{"formula": "Cr1 Fe14 Ir1", "sg": "Cmmm, orthorhombic", "xc": "r2SCAN+SOC", "magneto-crystalline anisotropy energy density K_MCA [MJ/m³]": 0.14, "E_MAE [meV per magnetic atom]": 0.011, "anisotropy field [T]": 0.16, "magnetic hardness parameter √(K/(μ₀M_s²))": 0.20, "theoretical maximum energy product [kJ/m³]": 254}
{"formula": "calcium ferrite-type MgAl2O4", "sg": "Pnma, orthorhombic", "case": "substitutional N on the O site, site 4c at 0.3 0.25 0.83, in the growth that favours it most", "xc": "r2SCAN with HSE06 band edges", "E_form (EF at midgap) [eV]": 1.29}
{"formula": "Cd1 Ir1 O6 Sr3", "sg": "R-3c, rhombohedral", "xc": "r²SCAN", "main component Vzz of the EFG tensor at Ir [×10²¹ V/m²]": -27.3, "EFG asymmetry parameter η at the Ir site": 0.16, "modulus of the iridium nuclear quadrupole coupling e²Qq/h [MHz]": 539, "highest Ir NQR frequency [MHz]": 271}
{"formula": "Ho1 K3 O8 P2", "sg": "P2_1/m, monoclinic", "case": "at 300 K", "xc": "r²SCAN", "heat-capacity-weighted phonon–phonon linewidth in per cent of frequency": 2.5}
{"formula": "Ba1 La3 O12 Ti4", "sg": "P1, triclinic", "xc": "r2SCAN+U shifted to the HSE06 gap", "direct-transition absorption coefficient α(589 nm) [per μm]": 29}
{"formula": "Mg5IrAu", "sg": "P4/mmm", "case": "193Ir Mössbauer spectrum", "xc": "r²SCAN", "ΔEQ(Ir) [mm/s]": -0.34, "main component Vzz of the EFG tensor at Ir [×10²¹ V/m²]": -2.22, "EFG asymmetry parameter η at the Ir site": 0.00}
{"formula": "IrSbSe", "sg": "Pca21", "case": "193Ir Mössbauer spectrum", "xc": "r²SCAN", "ΔEQ(Ir) [mm/s]": -1.08, "main component Vzz of the EFG tensor at Ir [×10²¹ V/m²]": -6.95, "EFG asymmetry parameter η at the Ir site": 0.18}
{"formula": "SiC2N6H12F6", "sg": "C2/m, monoclinic", "xc": "r2SCAN+rVV10", "RMS atomic displacement (N, a axis, 298 K) [angstrom]": 0.151, "r.m.s. amplitude of vibration of nitrogen parallel to the b axis at 298 K [angstrom]": 0.151, "298 K rms displacement ⟨u_c²⟩^(1/2) of nitrogen atoms [angstrom]": 0.194, "RMS atomic displacement (H, a axis, 298 K) [angstrom]": 0.183, "r.m.s. amplitude of vibration of hydrogen parallel to the b axis at 298 K [angstrom]": 0.183, "298 K rms displacement ⟨u_c²⟩^(1/2) of hydrogen atoms [angstrom]": 0.240}
{"formula": "YSc2N3", "sg": "P-3m1", "case": "N vacancy, site 1b at 0 0 0.5", "xc": "HSE", "(3+/2+) thermodynamic transition level above the valence band edge [eV]": 0.10, "(3+/2+) thermodynamic transition level below the conduction band edge [eV]": 0.81}
{"formula": "Bi3Se4(0001) (R-3m)/Bi2Se3O10(110) (C2/c) interface", "xc": "r2SCAN+rVV10 with HSE06 band edges", "remark": "this method failed a lab check: a barrier's change between two metals on one substrate", "n-type barrier height [eV]": 1.32}
{"formula": "Nb2 Pd1 S5", "sg": "C2/m, monoclinic", "case": "mobile holes (h⁺)", "xc": "r2SCAN+SOC", "remark": "The undoped crystal's own electrons and holes change the coefficient by 10 μV/K or more up to 10²¹ per cm³ at 300 K, up to 10²¹ at 600 K and up to 10²¹ at 900 K, and the second set's often at heavier doping and lower temperature too. Those values, of which some even have their sign reversed, hang on the overlap, and on giving electrons and holes the same relaxation time. r2SCAN can close a real gap", "largest ratio of power factor to scattering time at 900 K [×10¹⁰ W/(m K² s)]": 0.15}
{"formula": "LiBa3Mo2O9", "sg": "P-3m1", "xc": "HSE", "largest sphere-integrated Mo moment magnitude [μB]": 0.38}
{"formula": "Sr8AgZn2", "sg": "Cm", "xc": "r²SCAN", "main component Vzz of the EFG tensor at Ag [×10²¹ V/m²]": -4.64, "EFG asymmetry parameter η at the Ag site": 0.84, "main component Vzz of the EFG tensor at Zn [×10²¹ V/m²]": -1.91, "EFG asymmetry parameter η at the Zn site": 0.15, "modulus of the zinc nuclear quadrupole coupling e²Qq/h [MHz]": 5.64, "highest Zn NQR frequency [MHz]": 1.68}
{"formula": "Mg2ScI6", "sg": "P-1", "xc": "r2SCAN+rVV10", "ΔHf [eV/atom]": -1.23}
{"formula": "ZrRh2Pt", "sg": "P4/mmm", "xc": "r²SCAN", "main component Vzz of the EFG tensor at Pt [×10²¹ V/m²]": -8.46, "EFG asymmetry parameter η at the Pt site": 0.00}
{"formula": "SrGa12O19", "sg": "P63/mmc", "case": "electrons", "xc": "r2SCAN+SOC", "largest ratio of power factor to scattering time at 600 K [×10¹⁰ W/(m K² s)]": 6.0, "largest ratio of power factor to scattering time at 900 K [×10¹⁰ W/(m K² s)]": 10}